S2 Se2 Sn1 Ti1 (#8), As_S (site 3 of 3), 1 in 12 by r2SCAN+SOC (remark: doubtful: it includes the strain energy of another functional's geometry) → substitution energy E_sub 1.6 eV
calcium orthostannate (Ca2SnO4) (#55), Pb_Ca, 1 in 8 by GGA-PBEsol → substitution energy E_sub 4.6 eV
MgHg3Se2Te2 (Pmm2), Ga substituting for Hg (next to 2 Se and 2 Te), 1 in 12 by GGA-PBEsol → substitution energy E_sub -0.1 eV
titanium rhodium arsenide (TiRhAs) (#62), Mn_Ti, 1 in 8 by PET-OMat-S (machine-learned potential) → substitution energy E_sub 1.8 eV
YPd5Ga intermetallic (#123), Sn_Ga, 1 in 4 by MACE-MPA-0 (machine-learned potential) → substitution energy E_sub 0.2 eV
titanium hafnium tantalum selenide (TiHf2TaSe8) (#12), Te_Se (next to 1 Hf and 2 Ta), 1 in 24 by rVV10 → substitution energy E_sub 0.8 eV
Cu2 In2 Pd2 Ti1 Zr1 (#115), Hf_Zr, 1 in 4 by N12 → substitution energy E_sub 0.2 eV
Ti4VGa3 (I4/mmm), Cd substituting for Ga (8-fold site), 1 in 12 by r2SCAN+SOC → substitution energy E_sub 1.7 eV
tantalum niobium copper silicide (TaNb4Cu4Si4) (#87), Fe_Cu, 1 in 8 by HSE06 hybrid DFT → substitution energy E_sub 0.4 eV
Ge2 S3 Sn4 Te3 (#6), As_Te (next to 6 Sn), 1 in 6 by GGA-PBEsol → substitution energy E_sub 0.3 eV
A15 trichromium silicide, Pd_Si, 1 in 8 by r2SCAN meta-GGA → substitution energy E_sub 2.5 eV
β-indium sulfide, As_S (site 1 of 3), 1 in 24 by r2SCAN meta-GGA → substitution energy E_sub 2.4 eV
Ge3 Si2 Sn3 (#25), C_Si (next to 2 Ge and 2 Sn), 1 in 8 by r2SCAN+rVV10 → substitution energy E_sub 2.5 eV
fluorite calcium fluoride, Co_Ca, 1 in 8 by DFT-LDA → substitution energy E_sub 7.8 eV
Zr2Rh2Ag (P4/mbm), Ti substituting for Zr, 1 in 12 by PET-OMAD-S (machine-learned potential) → substitution energy E_sub 0.4 eV
C2 In1 P1 Ti4 (#187), Sc_Ti (site 2 of 2), 1 in 16 by r2SCAN meta-GGA → substitution energy E_sub 0.3 eV